First-principles data

| crystal | space group | case | theory | remark | result |
|---|---|---|---|---|---|
| beta-Si3N4 | P63/m, hexagonal | Hf(Si)–Ge(Si) center, net spin 1 μB at charge -1 and 0 μB at charge -2, in a metastable form at charge -1 | r2SCAN | it has rearranged away from the named sites; one charge is never the lowest (negative U); this method missed its lab check | transition level above valence band (-1/-2) 2.30 eV; transition level below conduction band (-1/-2) 2.69 eV |
| polar o-Hf0.5Zr0.5O2 with 12.5% of the cations replaced by Ga and 3.12% of the O sites left vacant as compensation | - | clamped to the polar phase's (001) plane at -2% biaxial strain, in its own lowest orientation, one quasi-random Hf14Zr14Ga4O62 cell | r²SCAN+rVV10 | - | effective coordination number of O 3.2; mean bond length of O 2.101 Å |
| elementary step SiH3N(CH3)2* → SiH2N(CH3)2* + H* on the Si termination of tetragonal WSi2(112) at 18.5 nm⁻² W precoverage | - | 1.24 nm² cell | harmonic transition-state theory on rev-vdW-DF2 | this method missed its lab check on clean surfaces' barriers; the saddle has no imaginary mode on a rigid slab; the layer is metastable; may be too fast, as any rise to the separated fragments isn't counted | log10 of the reaction probability per collision from the gas (300 °C) 0.0 |
| (101)-oriented alpha-cristobalite SiO2 with 4.9 Q3 Si-OH surface sites per nm² | - | band of the umbrella of CH3 bonded to N (mixed with the antisymmetric deformation of CH3 bonded to N; 6 modes per cell) at the reacting site after the step B-O-H* + Hf(NMe2)4 → B-O-Hf(NMe2)3* + HNMe2 (earlier: BCl3 binds at O-H and loses Cl as HCl, then H2O replaces the grafted group's Cl with OH, releasing HCl (twice)), 1.6 nm² cell | r²SCAN+rVV10 | such values missed their lab check in r2SCAN+rVV10; the product may have lower forms | harmonic wavenumber (intensity-weighted mean) 1440 cm-1; harmonic wavenumber with D in place of H 1086 cm-1 |
| tetragonal (P4mm) PbZr0.5Ti0.5O3(001) sandwiched between short-circuited Al(001) electrodes | - | 16 cation planes thick, ending in (Zr,Ti)O2 below and PbO above, ordered alloy, fcc Al strained to fit the film, abrupt single-domain model | PBEsol on r²SCAN+rVV10 geometries | not checked against measurements; an electrode reconstructed; carriers spilled into the film in r2SCAN+rVV10, so barriers and fields reflect a pinned band edge, not the interface; such voltages were far off in lab checks, mostly with the wrong sign | built-in voltage (top electron barrier minus bottom, at zero displacement field) 0.70 V |
| the reaction SiH3Cl* → SiH3* + Cl* on Ru/Si-terminated CsCl-type RuSi(110) precovered with 7.2 Cl per nm² | - | 0.97 nm² cell | rev-vdW-DF2 | the saddle has no imaginary mode on a rigid slab; the surface itself rearranges; the layer rearranges into a higher form than its reference, and a lower one may exist | Si-Cl distance in the transition state (breaking bond) 2.62 Å; net Bader charge on the adsorbate in the transition state -0.08 e; zero-point correction to the forward barrier -0.04 eV |
| NiSi | Pnma, orthorhombic | La diffusing by the vacancy mechanism, on Si's site, paired with a vacancy of Si, axes b < a < c | optB86b-vdW on r²SCAN geometries | not checked against measurements; may not be converged with the cell's size; the host rearranges differently round the pair and the lone vacancy | solute-vacancy binding energy (positive if they attract) 1.88 eV |
| hydroxylated monoclinic HfO2(001), with 7.6 bridging OH per nm² | - | Cl atom (bonded to Cl) of intact adsorbed Cl2, coverage 0.95 per nm² | HSE06 ΔSCF on r²SCAN+rVV10 geometries | its lab check passed, but had no case like this; less sure, as electrons probably drifted into a level that the hole pulls down | core-level Cl 2p3/2 binding energy (from the vacuum level of the adsorbate-free surface, calibrated to one measured line) 204.83 eV |
| SiHI3 adsorbed on tetragonal MoSi2(110) with mixed Mo/Si termination | - | - | rev-vdW-DF2 | this method missed its lab check on binding energies; some starts fell apart, so it may be short-lived | harmonic free energy of adsorption at 10 Pa (200 °C) -1.70 eV; harmonic free energy of adsorption at 10 Pa (300 °C) -1.42 eV; harmonic free energy of adsorption at 10 Pa (400 °C) -1.15 eV |
| In-Ga-Zn oxide (amorphous, 2:1:3 metal atomic ratio) | - | Zn atom (neighbours O at 1.88, 1.93 and 2.03 Å; H at 1.66 Å; nearest metal Zn at 2.66 Å; 1.66 Å from the defect) at interstitial H (charge -1; as H on metal; nearest metals Zn at 1.7 Å, Zn at 1.8 Å, Zn at 1.9 Å, Ga at 3.5 Å and In at 3.5 Å) | r2SCAN | such values missed their lab check; a learned potential made the glass; usually not the lowest form at this charge; includes a lasting rearrangement of the glass | quadrupole coupling C_Q of ⁶⁷Zn -17.9 MHz; field-gradient asymmetry η 0.42 |
| gas-phase silylation NbH3Cp2 + Si2H6 → NbH2(SiH3)Cp2 + SiH4 | - | - | transition-state theory with Eckart tunneling on PBE0-D3(BJ)//ωB97X-D3(BJ) | not checked against measurements | log10 of the rate constant in cm³ molecule⁻¹ s⁻¹ (100 °C, high-pressure limit) -39.6; log10 of the rate constant in cm³ molecule⁻¹ s⁻¹ (200 °C, high-pressure limit) -34.3; log10 of the rate constant in cm³ molecule⁻¹ s⁻¹ (300 °C, high-pressure limit) -30.8; log10 of the rate constant in cm³ molecule⁻¹ s⁻¹ (400 °C, high-pressure limit) -28.4 |
| MoH2(EtCp)2 adsorbed on Mo(110) precovered with 9.1 H per nm² | - | 1.75 nm² cell | rev-vdW-DF2 | this method missed its lab check on clean surfaces; an adsorbate's ring lies on the surface, and has nearly left its metal | adsorption energy (negative if bound) -4.39 eV |
| the reaction N2H4* → NH2NH* + H* on Rh(111) precovered with 1.9 (EtCp) per nm² | - | 1.57 nm² cell | harmonic transition-state theory on optB88-vdW//rev-vdW-DF2 | the same calculation in rev-vdW-DF2 missed its lab check on clean surfaces' barriers; any barrier to entering the layer is left out | log10 of the reaction probability per collision from the gas (300 °C, if the layer doesn't block it) -0.7 |
| breaking of the In-P bond in a cluster model of InP, In(OH)2(H2O)-PH2, on reaction with HF in the aqueous phase | - | 1 further explicit water, etchant at 1 mol/L, a path on which the metal first binds the new group | r²SCAN-D4/SMD//B3LYP-D4 | this method missed its lab check; includes the metal's uptake of water; the metal may hold too few waters | Gibbs energy of the product complex relative to the separated reactants (25 °C) 6.4 kJ/mol |
| interstitial H near the interfaces of ZrO2 on an interfacial SiO2 layer on Si(001) | - | 2.1 Å into the amorphous SiO2 from interface 2, the first interface of SiO2 with ZrO2, bonded to 1 O at charge +1, bonded to 1 Zr at charge -1 | HSE06 | one site in one model; shallow levels aren't counted | stable charge with the Fermi level at the VBM of Si 1 e; stable charge with the Fermi level at the CBM of Si -1 e |
| the aqueous cleavage of the Ge-Ge bond of GeF3-GeH3 (a cluster model of germanium) by water | - | 3 further explicit waters, in pure water, associative path | PBE0-D3(BJ)/SMD//B3LYP-D4 | this method missed its lab check | Gibbs energy of the product complex relative to the separated reactants (25 °C) 38.7 kJ/mol |
| Gd,Ti-codoped polar orthorhombic (Pca2_1) Hf0.5Zr0.5O2 with Gd on 6.25% and Ti on 3.12% of the cation sites and compensating vacancies on 1.56% of the O sites | - | stress-free, one quasi-random Zr15Hf14Gd2TiO63 cell, single domain, axis 1 the long one and 3 along the polarization as counted from fluorite | LDA | not checked against measurements | elastic constant C11 386 GPa; elastic constant C22 392 GPa; elastic constant C33 387 GPa; elastic constant C23 139 GPa; elastic constant C13 133 GPa; elastic constant C12 163 GPa |
| Ge4SeS3 | P-1, triclinic | Ir(Ge), an ordered alloy, on the 2i site with 2 S + 1 Se neighbours at a mean 2.48 Å | r²SCAN+rVV10 | - | distance from the Ir atom to its nearest neighbour, S (charge +1) 2.37 Å; displacement of the Ir atom from the lattice site (charge +1) 0.91 Å; distance from the Ir atom to its nearest neighbour, S (charge 0) 2.35 Å; displacement of the Ir atom from the lattice site (charge 0) 0.90 Å; distance from the Ir atom to its nearest neighbour, S (charge -1) 2.34 Å; displacement of the Ir atom from the lattice site (charge -1) 0.92 Å |
| MgZnO2 | Pmc21 | Be on Zn's site, an ordered alloy | DD-RSH-CAM | - | emission width at 300 K (electron capture at charge +1) 0.76 eV |
| Ga DB backed by three N atoms near the interface of SiO2 with the polar faces of GaN | - | 0.7 Å into the GaN from interface 1, the Ga face, (0001), of GaN against SiO2, total charge 0, reaction: among the atoms of Ga-H + H2O, a step that breaks Ga-H and O-H and forms Ga-O, Ga-H and H-H | HISS | one path at one site in one model; a more direct path may be much lower; not checked against measurements | forward barrier 1.11 eV; reverse barrier 0.02 eV |
| 4H-SiC | P63mc | vanadium (V, which isn't a vacancy) on Si's site next to interstitial C, 4H polytype, charge 0, spin 1/2, on the quasi-cubic site of Si, about Cs symmetry | HSE06 | - | net spin on all the C atoms 0.12 electrons; net spin on all the Si atoms 0.11 electrons; net spin on all the V atoms 0.77 electrons |
| cubic Sc2O3 | - | V(O)–N(O) center, in its lowest form at each charge | r2SCAN | not checked against measurements | relaxation volume (charge +1, Fermi level at the valence band top) 3.8 Å³; relaxation volume (charge +1, Fermi level at the conduction band bottom) 5.1 Å³; slope of the formation energy with tensile biaxial strain in the (001) plane (charge +1, Fermi level at the valence band top, minimum over orientations) -64 meV/%; slope of the formation energy with tensile biaxial strain in the (001) plane (charge +1, Fermi level at the valence band top, maximum over orientations) -17 meV/%; slope of the formation energy with tensile strain under uniaxial stress along [110] (charge +1, Fermi level at the valence band top, minimum over orientations) -45 meV/%; slope of the formation energy with tensile strain under uniaxial stress along [110] (charge +1, Fermi level at the valence band top, maximum over orientations) 33 meV/% |
| CH2OH on EtCp-precovered Ru(10-15) (1.8 EtCp/nm²) | - | 1.69 nm² cell | r²SCAN+rVV10//rev-vdW-DF2 | the same calculation in rev-vdW-DF2 missed its lab check on clean surfaces | formation energy (against CH4(g), H2O(g) and H2(g)) 0.67 eV |
| Si0.75Ge0.25(110)/SiO2 heterostructure with the Si0.75Ge0.25 epitaxially strained to Si | - | Si atom (bonded to 1 F at 1.61 Å, 2 Si at 2.34 to 2.35 Å and 1 Ge at 2.35 Å; bonded to the added F; 0.9 Å into the Si0.75Ge0.25 from the interface) at a Si dangling bond (backed by two Si and one Ge) with added F (charge 0; 0.3 Å into the Si0.75Ge0.25 from the interface) in a stack | r²SCAN ΔSCF on HSE06 geometries | atoms' shifts narrowly missed their lab check; one small model of the interface; the frozen core made Si's shifts 12% too large in test molecules | core-level Si 2p binding-energy shift (relative to the mean line inside the Si0.75Ge0.25 without the defect) 0.79 eV |
| an As vacancy near the interface of Al2O3 on As-terminated In0.5Ga0.5As(001) | - | 9.7 Å into the In0.5Ga0.5As from interface 1, the upper As-terminated (001) face of In0.5Ga0.5As against Al2O3, at a site bonded to 2 Ga + 2 In | HSE06 | one site in one model; one charge is only metastable; not converged with the cell's size; this method missed its lab check | transition level above valence band of amorphous Al2O3 (0/-1) 4.72 eV; transition level below conduction band of amorphous Al2O3 (0/-1) 0.72 eV; transition level above valence band of In0.5Ga0.5As (-1/-2) 1.14 eV; transition level below conduction band of In0.5Ga0.5As (-1/-2) -0.62 eV; transition level above valence band of amorphous Al2O3 (-1/-2) 5.20 eV; transition level below conduction band of amorphous Al2O3 (-1/-2) 0.24 eV |
| elementary step AlH(CH3)2* → Al(CH3)2* + H* on RuAl(100) (Al termination) with PF3 pre-adsorbed at 1.9 per nm² | - | 1.07 nm² cell | r²SCAN+rVV10//rev-vdW-DF2 | the same calculation in rev-vdW-DF2 missed its lab check on clean surfaces' barriers | reverse activation barrier from the separately adsorbed products 0.69 eV; energy of the transition state relative to the gas-phase reactant -1.38 eV; energy of the transition state less that on the clean surface, both relative to the gas -0.42 eV |
| isolated Hf adatom at the A-type step (square microfacet) of Al(111) | - | - | RPBE | the same calculation in r2SCAN+rVV10 missed its lab check on metal adatoms; the adatom is metastable, as it's lower once it enters or rearranges the surface | adsorption energy at the step's foot, from the free atom (negative if bound) -4.816 eV |
| MgZn3Se4 | P-43m, cubic | Cr(Mg), an ordered alloy | r2SCAN | - | distance from the Cr atom to its nearest neighbour, Se (charge -1) 2.55 Å; displacement of the Cr atom from the lattice site (charge -1) 0.01 Å |
| H2F3⁻-induced splitting of Si(CH3)(NH2)2-NHSiH3 (SiCN model cluster) at its Si–N bond under aqueous conditions | - | 3 further explicit waters, etchant at 1 mol/L, associative path | PBE0-D3(BJ)/SMD//B3LYP-D4 | this method missed its lab check; probably overstates the barrier, as another protonated group would leave first; ωB97M-V's Si-N barriers are far below those from measured etch rates | Gibbs energy barrier at 25 °C (largest rise from the reactants or any minimum reached first) 44.8 kJ/mol; log10 of the Eyring rate per bond in s⁻¹ (25 °C, 1 mol/L of etchant) 4.9 |
| a free-standing (101) film of 6 cation layers cut from tetragonal (P42/nmc) HfO2 | - | indexed on a 3.6 × 3.6 × 5.2 Å cell, with 2 H2O taken up on each face, doped with 1 Al for Hf and 1 interstitial H per 45 Å² cell, dopants in the second cation layer at the face with the lower vacuum level before doping | PBEsol on r²SCAN+rVV10 geometries | the same calculation in r2SCAN+rVV10 missed its lab check; the doped film is only metastable; the doped film is only metastable with the dopants in the middle | segregation energy from the film's middle (negative if favorable) -0.285 eV per Al |
| the gas-phase protolysis CrO2Cl2 + (CH3)2NNH2 → CrO2(CH3N(CH3)NH)Cl + HCl | - | - | ωB97X-D3(BJ) | - | reaction entropy at 298 K and 1 bar -35.8 J/(mol K); zero-point contribution to the reaction enthalpy -8.7 kJ/mol |
| nitrided SiO2 on 4H-SiC(11-20) | - | added C atom (bonded to 1 O at 1.41 Å, 2 N at 1.53 to 1.55 Å and 1 C at 1.58 Å; 0.9 Å into the 4H-SiC from the interface) at C on Si's site (charge 0; 0.9 Å into the 4H-SiC from the interface) in a stack | HSE06 | one small model of the interface | intrinsic-atomic-orbital (IAO) charge of C (ground state) 0.46 e |